crystal & space group & case & method & remark & surface energy [J m-2] \\
\hline
LuPb2 & I4/mmm & (101) surface, 10.9 Å film & r2SCAN+SOC & - & 0.62 \\
Ni4 Sc5 Zn1 & P4/mmm & (110)-oriented surface, thickness t = 6.7 Å & hybrid DFT (HSE06) & doubtful: it includes the strain energy of another functional's geometry & 1.39 \\
Pt4 Ta3 & I4/mmm & (110)-oriented surface, thickness t = 11.9 Å & hybrid DFT (HSE06) & doubtful: it includes the strain energy of another functional's geometry & 2.08 \\
RhAs & Pnma & (100) surface, 11.2 Å film & DFT (LDA) & doubtful: it includes the strain energy of another functional's geometry & 1.93 \\
In4 Sc5 Zr1 & P4/mmm & (110)-oriented surface, thickness t = 4.6 Å & DFT-PBEsol & - & 1.18 \\
As6 Ca3 Hf1 Sc2 & C2/m & (010)-oriented surface, thickness t = 11.8 Å & MACE-MPA-0 (machine-learned potential) & - & 0.77 \\
In2 P2 Sr1 & R-3m & (11-20)-oriented surface, thickness t = 4.1 Å & PET-OMAD-S (machine-learned potential) & - & 0.67 \\
Ag3 As1 S4 & Pmn2$_1$ & (100)-oriented surface, thickness t = 7.7 Å & MS0 & doubtful: it includes the strain energy of another functional's geometry & 0.21 \\
Cs2MoOBr5 & I4mm & (100) surface, 15.0 Å film & hybrid DFT (HSE06) & - & 0.07 \\
Cu1 Ge2 Hf2 & C2/m & (010)-oriented surface, thickness t = 7.6 Å & SG4 & doubtful: it includes the strain energy of another functional's geometry & 2.22 \\
Cd3 S5 Zn2 & Imm2 & (100)-oriented surface, thickness t = 4.0 Å & DFT (LDA) & doubtful: it includes the strain energy of another functional's geometry & 0.54 \\
Zr8CN2 & C2/m & (010) surface, 11.5 Å film & MS-B86bl & doubtful: it includes the strain energy of another functional's geometry & 1.83 \\
C2 Hf3 N3 Ti2 & Imm2 & (010)-oriented surface, thickness t = 8.9 Å & DFT-PBEsol & - & 1.66 \\
In1 O4 W1 & P2$_1$/c & (010)-oriented surface, thickness t = 7.2 Å & hybrid DFT (HSE06) & doubtful: it includes the strain energy of another functional's geometry & 0.85 \\
TaWSi & Ima2 & (010) surface, 6.0 Å film & DFT (r2SCAN) & - & 3.24 \\
Ag1 Cu5 Zn4 & P4/mmm & (110)-oriented surface, thickness t = 8.3 Å & hybrid DFT (HSE06) & doubtful: it includes the strain energy of another functional's geometry & 1.11 \\
Mg2RhSi & P63/mmc & (10-10) surface, 10.8 Å film & PET-OMAD-S (machine-learned potential) & - & 1.66 \\
Cs2VF4 & I4/mmm & (100) surface, 10.6 Å film & HSE03 & not the ground state; doubtful: it includes the strain energy of another functional's geometry & 0.35 \\
Mo1 Nb1 & Fd-3m & (111)-oriented surface, thickness t = 11.1 Å & PET-OMat-S (machine-learned potential) & - & 2.76 \\
Au1 Ge2 Zr2 & P4/mbm & (100)-oriented surface, thickness t = 13.6 Å & rev-vdW-DF2 & doubtful: it includes the strain energy of another functional's geometry & 1.71 \\
UBi2O6 & P-3m1 & (11-20) surface, 3.9 Å film & CHGNet 0.3.0 (machine-learned potential) & - & 0.23 \\
Al2 In1 & P-3m1 & (11-20)-oriented surface, thickness t = 4.5 Å & DFT (LDA) & - & 0.76 \\
LiFeSi2O6 & C2/c & (110) surface, 12.6 Å film & hybrid DFT (HSE06) & not the ground state & 0.61 \\
Gd1 K1 Te2 & R-3m & (10-10)-oriented surface, thickness t = 7.7 Å & DFT (r2SCAN) & - & 0.63 \\
Sb2 Se3 & P2$_1$/m & (010)-oriented surface, thickness t = 8.0 Å & HISS & doubtful: it includes the strain energy of another functional's geometry & 0.02 \\
Ni1 O4 V1 & C2/m & (001)-oriented surface, thickness t = 12.0 Å & CHGNet 0.3.0 (machine-learned potential) & - & 0.24 \\
Cu3 Ni1 Pt2 & I4$_1$/amd & (001)-oriented surface, thickness t = 22.0 Å & EAM (force field) & - & 2.55 \\
Ti2Ru3Al & P4/mmm & (101) surface, 8.6 Å film & MACE-MPA-0 (machine-learned potential) & - & 2.90 \\
H6 Ir1 Na1 Pb1 & F-43m & (110)-oriented surface, thickness t = 10.4 Å & DFT (r2SCAN) & - & 0.26 \\
Co2 Fe3 Pd1 & P4/mmm & (110)-oriented surface, thickness t = 7.7 Å & rMS-RPBEl & doubtful: it includes the strain energy of another functional's geometry & 2.25 \\
beta-WP$_2$ & - & (100)-oriented surface, thickness t = 4.7 Å & hybrid DFT (HSE06) & doubtful: it includes the strain energy of another functional's geometry & 2.70 \\
Ca3 Ga3 Ge2 Mn1 & P-62m & (10-10)-oriented surface, thickness t = 18.1 Å & HISS & doubtful: it includes the strain energy of another functional's geometry & 0.97 \\